{"compound": "monoclinic SrCa₈Ir₂", "space_group": "C2/m", "method": "r²SCAN", "ħω_p [eV]": 2.36, "r.m.s. Fermi speed [×10⁵ m/s]": 3.37, "ρ0 × λ [×10⁻¹⁶ Ω m²]": 32.4, "smallest intraband plasma frequency [eV]": 2.27, "largest intraband plasma frequency [eV]": 2.40, "resistivity scaling figure of merit ρλ for the best axis [×10⁻¹⁶ Ω m²]": 30.6}
{"compound": "tetragonal V₃CoNi₂", "space_group": "P4/mmm", "method": "r²SCAN", "ħω_p [eV]": 4.93, "r.m.s. Fermi speed [×10⁵ m/s]": 3.38, "ρ0 × λ [×10⁻¹⁶ Ω m²]": 7.48, "smallest intraband plasma frequency [eV]": 3.50, "largest intraband plasma frequency [eV]": 5.51, "resistivity scaling figure of merit ρλ for the best axis [×10⁻¹⁶ Ω m²]": 5.98}
{"compound": "tetragonal Ca₂LaZn", "space_group": "P4mm", "method": "r²SCAN", "ħω_p [eV]": 1.73, "r.m.s. Fermi speed [×10⁵ m/s]": 2.51, "ρ0 × λ [×10⁻¹⁶ Ω m²]": 45.1, "smallest intraband plasma frequency [eV]": 0.52, "largest intraband plasma frequency [eV]": 2.08, "resistivity scaling figure of merit ρλ for the best axis [×10⁻¹⁶ Ω m²]": 31.6}
{"compound": "tetragonal Sr₅Mg₄In₄", "space_group": "I4/m", "method": "r²SCAN", "ħω_p [eV]": 2.74, "r.m.s. Fermi speed [×10⁵ m/s]": 3.73, "ρ0 × λ [×10⁻¹⁶ Ω m²]": 26.6, "smallest intraband plasma frequency [eV]": 2.13, "largest intraband plasma frequency [eV]": 3.67, "resistivity scaling figure of merit ρλ for the best axis [×10⁻¹⁶ Ω m²]": 15.7}
{"compound": "orthorhombic Ca₃Rh₆Sn₅", "space_group": "Pmmn", "method": "r²SCAN", "ħω_p [eV]": 2.64, "r.m.s. Fermi speed [×10⁵ m/s]": 4.11, "ρ0 × λ [×10⁻¹⁶ Ω m²]": 30.7, "smallest intraband plasma frequency [eV]": 1.47, "largest intraband plasma frequency [eV]": 3.74, "resistivity scaling figure of merit ρλ for the best axis [×10⁻¹⁶ Ω m²]": 15.8}
{"compound": "orthorhombic Na₂TlCdF₈", "space_group": "Pmmm", "method": "r²SCAN", "ħω_p [eV]": 1.18, "r.m.s. Fermi speed [×10⁵ m/s]": 1.08, "ρ0 × λ [×10⁻¹⁶ Ω m²]": 41.6, "smallest intraband plasma frequency [eV]": 0.68, "largest intraband plasma frequency [eV]": 1.45, "resistivity scaling figure of merit ρλ for the best axis [×10⁻¹⁶ Ω m²]": 29.7}
{"compound": "tetragonal CrPd₅S", "space_group": "P4/mmm", "method": "r²SCAN", "ħω_p [eV]": 3.07, "r.m.s. Fermi speed [×10⁵ m/s]": 2.58, "ρ0 × λ [×10⁻¹⁶ Ω m²]": 14.8, "smallest intraband plasma frequency [eV]": 3.05, "largest intraband plasma frequency [eV]": 3.11, "resistivity scaling figure of merit ρλ for the best axis [×10⁻¹⁶ Ω m²]": 14.3}
{"compound": "MgPt12B4", "space_group": "Im-3", "method": "r²SCAN", "ħω_p [eV]": 2.76, "r.m.s. Fermi speed [×10⁵ m/s]": 3.13, "ρ0 × λ [×10⁻¹⁶ Ω m²]": 23.3}
{"compound": "tetragonal BaRhInGe", "space_group": "P4/nmm", "method": "r²SCAN", "ħω_p [eV]": 4.58, "r.m.s. Fermi speed [×10⁵ m/s]": 9.25, "ρ0 × λ [×10⁻¹⁶ Ω m²]": 23.9, "smallest intraband plasma frequency [eV]": 0.99, "largest intraband plasma frequency [eV]": 5.57, "resistivity scaling figure of merit ρλ for the best axis [×10⁻¹⁶ Ω m²]": 16.4}
{"compound": "rhombohedral Ca₂Ni₃Rh", "space_group": "R3̄m", "method": "r²SCAN", "ħω_p [eV]": 3.29, "r.m.s. Fermi speed [×10⁵ m/s]": 3.55, "ρ0 × λ [×10⁻¹⁶ Ω m²]": 17.3, "smallest intraband plasma frequency [eV]": 3.08, "largest intraband plasma frequency [eV]": 3.68, "resistivity scaling figure of merit ρλ for the best axis [×10⁻¹⁶ Ω m²]": 15.1}
{"compound": "monoclinic Ca₄Pd₂Al₃", "space_group": "C2/m", "method": "r²SCAN", "ħω_p [eV]": 3.62, "r.m.s. Fermi speed [×10⁵ m/s]": 4.83, "ρ0 × λ [×10⁻¹⁶ Ω m²]": 20.3, "smallest intraband plasma frequency [eV]": 2.93, "largest intraband plasma frequency [eV]": 4.31, "resistivity scaling figure of merit ρλ for the best axis [×10⁻¹⁶ Ω m²]": 15.5}
{"compound": "tetragonal ScPt₂In₇", "space_group": "I4/mmm", "method": "r²SCAN", "ħω_p [eV]": 4.90, "r.m.s. Fermi speed [×10⁵ m/s]": 8.41, "ρ0 × λ [×10⁻¹⁶ Ω m²]": 18.9, "smallest intraband plasma frequency [eV]": 3.85, "largest intraband plasma frequency [eV]": 5.35, "resistivity scaling figure of merit ρλ for the best axis [×10⁻¹⁶ Ω m²]": 16.1}
{"compound": "orthorhombic ScRuPtZn", "space_group": "Pmmm", "method": "r²SCAN", "ħω_p [eV]": 4.83, "r.m.s. Fermi speed [×10⁵ m/s]": 5.91, "ρ0 × λ [×10⁻¹⁶ Ω m²]": 13.1, "smallest intraband plasma frequency [eV]": 3.95, "largest intraband plasma frequency [eV]": 5.29, "resistivity scaling figure of merit ρλ for the best axis [×10⁻¹⁶ Ω m²]": 10.5}
{"compound": "monoclinic Ca₂Cu₇Ga₃", "space_group": "P2/m", "method": "r²SCAN", "ħω_p [eV]": 6.07, "r.m.s. Fermi speed [×10⁵ m/s]": 7.30, "ρ0 × λ [×10⁻¹⁶ Ω m²]": 10.6, "smallest intraband plasma frequency [eV]": 5.01, "largest intraband plasma frequency [eV]": 6.93, "resistivity scaling figure of merit ρλ for the best axis [×10⁻¹⁶ Ω m²]": 8.32}
{"compound": "NdPt2", "space_group": "Fd-3m", "method": "r²SCAN", "ħω_p [eV]": 3.36, "r.m.s. Fermi speed [×10⁵ m/s]": 5.62, "ρ0 × λ [×10⁻¹⁶ Ω m²]": 25.0}
{"compound": "monoclinic Ca₃Rh₄Ga₂", "space_group": "C2/m", "method": "r²SCAN", "ħω_p [eV]": 3.18, "r.m.s. Fermi speed [×10⁵ m/s]": 4.20, "ρ0 × λ [×10⁻¹⁶ Ω m²]": 22.8, "smallest intraband plasma frequency [eV]": 2.19, "largest intraband plasma frequency [eV]": 4.10, "resistivity scaling figure of merit ρλ for the best axis [×10⁻¹⁶ Ω m²]": 14.6}